Computed values

a shorted capacitor of tetragonal (P42/nmc) ZrO2 (100) between O-ended RuO2(100) electrodes, 8 cation planes thick, clamped to the polar phase's lattice, pseudocubic indices, fourfold axis in the plane along the polar phase's long axis, rutile RuO2 strained to fit the film, single domain; PBEsol on r²SCAN+rVV10 geometries (remark: not checked against measurements; an electrode reconstructed; an interface reacted; an electrode reconstructed in the reference capacitor; the film didn't stay polar in the reference capacitor); energy relative to the same capacitor with a film that started polar -10 meV per formula unit